Computed values

[RPBE on r²SCAN+rVV10 geometries] wurtzite Al0.67Sc0.33N(0001) capacitor with short-circuited Mo(110) electrodes, 8 cation planes thick, ordered alloy with zigzag chains of the rarer cation, bcc Mo strained to fit the film, abrupt single-domain model, with 1/3 N added for each outermost cation at its top interface, at the top electrode (remark: the same calculation in r2SCAN+rVV10 missed its lab check; an electrode reconstructed; includes any change in the interface's bonding): Φn(P away from electrode) − Φn(P toward electrode) = -0.38 eV
[PBEsol on r²SCAN+rVV10 geometries] a shorted capacitor of polar (Pca21) Hf0.5Zr0.5O2 (001) between Mo(110) electrodes, 8 cation planes thick, ordered alloy, bcc Mo strained to fit the film, abrupt single-domain model, polarization counted from cubic fluorite, with 1 O added for each outermost cation at its top interface, at the top electrode (remark: the same calculation in r2SCAN+rVV10 missed its lab check; includes any change in the interface's bonding): Φn(P away from electrode) − Φn(P toward electrode) = 0.24 eV
[PBEsol with a finer k-mesh on r²SCAN+rVV10 geometries] a shorted capacitor of polar (Pca21) Hf0.5Zr0.5O2 (001) between W(110) electrodes, 8 cation planes thick, ordered alloy, bcc W strained to fit the film, abrupt single-domain model, polarization counted from cubic fluorite, with Ti in place of the metal of the electrode's first plane at its top interface, at the top electrode (remark: the same calculation in r2SCAN+rVV10 missed its lab check; a band edge is near the Fermi level in r2SCAN+rVV10, so carriers may spill into the film; electrons in the film probably pin an interface's barrier; includes any change in the interface's bonding): Φn(P away from electrode) − Φn(P toward electrode) = 0.70 eV
[RPBE on r²SCAN+rVV10 geometries] short-circuited TiN(111)/Hf0.5Zr0.5O2(001)/TiN(111) capacitor with a polar Pca2_1 film and Ti-terminated electrodes, 8 cation planes thick, ordered alloy, rock-salt TiN strained to fit the film, abrupt single-domain model, polarization counted from cubic fluorite, with La in place of all the outermost cations and 1/2 O removed for each outermost cation at its top interface, at the top electrode (remark: the same calculation in r2SCAN+rVV10 missed its lab check; sensitive to spin; includes any change in the interface's bonding): Φn(P away from electrode) − Φn(P toward electrode) = 0.78 eV